Computed values

Calculations on a sulfur dopant on a bromine site (site 1 of 2) in triclinic SbBrCl₃ (P1) (1 in every 6 substituted) with r2SCANh yield a theoretical widest DOS gap near the Fermi level E_F of 1.955 eV, a theoretical E_gap (HOMO-LUMO) of 1.927 eV, a net spin magnetic moment per cell of 1 μ_B and a largest on-site spin moment of 0.548 μ_B.
With r2SCAN+D3(BJ)-ATM, we obtain for a neutral scandium antisite on the yttrium site in orthorhombic YScIn₂N₄ (Cmmm) (32-atom supercell) a theoretical widest DOS gap near the Fermi level E_F of 0.507 eV and a theoretical E_gap (HOMO-LUMO) of 0.507 eV.
In the lab, undoped Cu2ZnSiTe4 (stannite, I-42m) shows a band gap of 1.47 eV (300 K, direct). With HSE06, we obtain for Ag substituting for Zn in stannite Cu2ZnSiTe4 (I-42m) (1 in 4) a theoretical widest DOS gap near the Fermi level E_F of 0.997 eV and a theoretical E_gap (HOMO-LUMO) of 0.000 eV.
Calculations on Sb substituting for Se in Al4C2SSe (I-4) (1 in 8) with HSE12 yield a theoretical widest DOS gap near the Fermi level E_F of 0.905 eV, a theoretical E_gap (HOMO-LUMO) of 0.857 eV, a net spin magnetic moment per cell of 1 μ_B and a largest on-site spin moment of 0.272 μ_B.
With r2SCAN, we obtain for a neutral Se vacancy (site 2 of 4) in PbCd5S2Se4 (Cm) (36-atom cell) a theoretical widest DOS gap near the Fermi level E_F of 1.121 eV and a theoretical E_gap (HOMO-LUMO) of 1.121 eV.
Calculations on a neutral vacant nitrogen site (site 6 of 6) in trigonal Sc₂GaAl₃N₆ (P3m1) (48-atom supercell) with HSE06 yield a theoretical widest DOS gap near the Fermi level E_F of 1.308 eV and a theoretical E_gap (HOMO-LUMO) of 0.000 eV.
In the lab, Cu2O (Pn-3m) shows a band gap of 2.17 eV (cubic, 298 K). With DD-RSH-CAM, we obtain for Cu2O (Pn-3m) a theoretical widest DOS gap near the Fermi level E_F of 2.323 eV and a theoretical E_gap (HOMO-LUMO) of 2.323 eV.
Experimentally, BeSe (F-43m) has a band gap of 4.3 eV (adamantine, 300 K). With evGW0@r2SCAN, we obtain for zincblende BeSe (F-43m) a theoretical widest DOS gap near the Fermi level E_F of 3.758 eV and a theoretical E_gap (HOMO-LUMO) of 3.758 eV.
Calculations on a neutral cadmium antisite on the tin site (site 2 of 2) in rhombohedral CdSn₃Se₄ (R-3m) (32-atom supercell) with MGGAC yield a theoretical widest DOS gap near the Fermi level E_F of 0.327 eV and a theoretical E_gap (HOMO-LUMO) of 0.327 eV.
Calculations on triclinic Te₃Se₈IO₃ (P1) (far configuration) with PBEsol yield a theoretical widest DOS gap near the Fermi level E_F of 0.519 eV and a theoretical E_gap (HOMO-LUMO) of 0.519 eV.
With HISS, we obtain for CaGeO₃ perovskite (Pnma) a theoretical widest DOS gap near the Fermi level E_F of 5.083 eV and a theoretical E_gap (HOMO-LUMO) of 5.083 eV.
Calculations on a bismuth dopant on an arsenic site (site 3 of 3) in tetragonal Ga₇P₂As₅ (I-4m2) (1 in every 10 substituted) with HSE06 yield a theoretical widest DOS gap near the Fermi level E_F of 1.240 eV and a theoretical E_gap (HOMO-LUMO) of 1.240 eV.